Computed values

the gas-phase dissociative electron attachment e⁻ + NbBr2 → NbBr + Br⁻
functional: PBE0-D3(BJ)//ωB97X-D3(BJ)
remark: not checked against measurements
thermodynamic energy threshold E_thr at 0 K: 1.03 eV

gas-phase ion-pair formation e⁻ + InMe(dmp) → In(dmp)⁺ + CH3⁻ + e⁻, dmp: 3-dimethylaminopropyl
functional: PBE0-D3(BJ)//ωB97X-D3(BJ)
remark: not checked against measurements
thermodynamic energy threshold E_thr at 0 K: 7.52 eV

the gas-phase ion-pair formation e⁻ + Me2S2 → SMe⁺ + SMe⁻ + e⁻, parent molecule: dimethyl disulfide
functional: r²SCAN-D4//ωB97X-D3(BJ)
remark: not checked against measurements
thermodynamic energy threshold E_thr at 0 K: 10.01 eV

gas-phase dissociative electron attachment e⁻ + InMe2(SiMe3) → InMe(SiMe3) + CH3⁻
functional: r²SCAN-D4//ωB97X-D3(BJ)
remark: not checked against measurements
thermodynamic energy threshold E_thr at 0 K: 2.51 eV

gas-phase ion-pair formation e⁻ + ZnMe → Zn⁺ + CH3⁻ + e⁻
functional: PBE0-D3(BJ)//ωB97X-D3(BJ)
remark: not checked against measurements
thermodynamic energy threshold E_thr at 0 K: 10.07 eV

gas-phase EI fragmentation SiH3(OH) + e⁻ → [SiH2(OH)]⁺ + H + 2e⁻
functional: CCSD(T)//ωB97X-D3(BJ)
remark: not checked against measurements
thermodynamic energy threshold E_thr at 0 K: 11.22 eV

the gas-phase dissociative ionization e⁻ + SiH3(NEt2) → SiH3⁺ + NEt2 + 2 e⁻
functional: ωB97M-V//ωB97X-D3(BJ)
remark: not checked against measurements
thermodynamic energy threshold E_thr at 0 K: 11.75 eV

the gas-phase dissociative ionization e⁻ + MoCp(CO)(NO) → MoCp(NO) + CO⁺ + 2 e⁻
functional: ωB97M-V//ωB97X-D3(BJ)
remark: not checked against measurements; the double hybrid and the other functionals disagree; a ground state's spin is unsure; spin-contaminated
thermodynamic energy threshold E_thr at 0 K: 16.12 eV

gas-phase negative ion formation via e⁻ + GeF2Br2 → GeFBr2⁻ + F
functional: B2GP-PLYP-D3(BJ)//ωB97X-D3(BJ)
remark: not checked against measurements
thermodynamic energy threshold E_thr at 0 K: 1.27 eV

gas-phase EI fragmentation WHF2 + e⁻ → [WF2]⁺ + H + 2e⁻
functional: CCSD(T)//ωB97X-D3(BJ)
remark: not checked against measurements; a ground state's spin is unsure
thermodynamic energy threshold E_thr at 0 K: 11.05 eV

the gas-phase dissociative electron attachment e⁻ + InEt3 → InEt2 + C2H5⁻
functional: PBE0-D3(BJ)//ωB97X-D3(BJ)
remark: not checked against measurements
thermodynamic energy threshold E_thr at 0 K: 2.69 eV

gas-phase dissociative electron attachment e⁻ + ZnEt(NHtBu) → ZnEt + NHtBu⁻
functional: ωB97M-V//ωB97X-D3(BJ)
remark: not checked against measurements
thermodynamic energy threshold E_thr at 0 K: 2.59 eV